Simulation summary

formula	theory	excess volume [Å]	specific resistance [fΩ m²]
a Σ13(510) grain boundary in Mo	r2SCAN	0.236	0.576
a Σ27(115) grain boundary in Cu with O for its tight atom	r2SCAN	0.526	1.016
Cu Σ9(114) grain boundary (structure 2) with substitutional S at the loose site	r2SCAN	0.845	0.438